Calculated properties

- orthorhombic HfZr2TiN4 (Pmm2), -1% uniaxial strain along [100]: DFT (PBE) longest Ti–neighbour distance in the first coordination sphere 2.217 Å, average lateral strain 0.217 %